DFT results

GW (G₀W₀@PBE) predicts that InCu2GaO4 [P-3m1] has a calculated lowest direct band-gap energy E_dir of 2.241 eV.

PW91 gives α-InI3O9 a calculated lowest direct band-gap energy E_dir of 3.382 eV.

PBE0@PBE gives wurtzite AlP a calculated lowest direct band-gap energy E_dir of 3.866 eV. In the lab, AlP (F-43m) shows a smallest direct gap of 3.6 eV (298 K).

HSE06@PBE gives rhombohedral CdSnF4 [No. 166] a calculated lowest direct band-gap energy E_dir of 4.654 eV.

HSE gives cubic ZnAl2O4 [No. 227] (in the unit cell of ZnGa2O4) a calculated lowest direct band-gap energy E_dir of 5.148 eV.

GGA-PBEsol predicts that tetragonal CsMnSb [No. 129] has a calculated lowest direct band-gap energy E_dir of 0.618 eV.

HSE06@PBE predicts that orthorhombic HgZnPI [No. 25] ((001) biaxial strain, ε = -2%) has a calculated lowest direct band-gap energy E_dir of 2.043 eV.

GGA-PBE gives hexagonal WN2 [No. 194] a calculated lowest direct band-gap energy E_dir of 1.695 eV.

HSE predicts that a sheet of MgCdCl4 (+4% uniaxial strain in its plane, at right angles to a shortest lattice vector) has a calculated lowest direct band-gap energy E_dir of 5.761 eV.

HSE06@PBE gives InGaAl2N4 [P-42m] (-1% uniaxial strain along [100]) a calculated lowest direct band-gap energy E_dir of 2.903 eV.

r²SCAN predicts that InAl7N8 [P4/mmm] has a calculated lowest direct band-gap energy E_dir of 4.384 eV.

GGA-PBEsol predicts that trigonal CsNaSnF6 [No. 156] has a calculated lowest direct band-gap energy E_dir of 5.270 eV.

DFT-LDA gives rhombohedral Al2Te3 [No. 146] (sheared by +3% between the [1-100] and [0001] axes) a calculated lowest direct band-gap energy E_dir of 0.711 eV. As measured, unstrained Al2Te3 (wurtzite, P63mc) has an optical gap of 2.2 eV (300 K).

HSE06@PBE predicts that monoclinic ordered Rb0.5Li0.5F [No. 15] (+2% strain along [100], no Poisson relaxation) has a calculated lowest direct band-gap energy E_dir of 8.535 eV.

HSE predicts that a nanosheet of ordered SnGePI0.5Br0.5 (-0.75% in-plane biaxial strain) has a calculated lowest direct band-gap energy E_dir of 1.500 eV.

HSE06@PBE gives rhombohedral AlBiO3 [No. 148] ((0001) biaxial strain, ε = +2.4%) a calculated lowest direct band-gap energy E_dir of 4.327 eV.